Simulation summary

When Y7Rh3 (P63mc) is calculated with r2SCAN+D3(BJ)-ATM, the density of states within about 0.4 eV of the Fermi level is 1.010 states/eV per atom.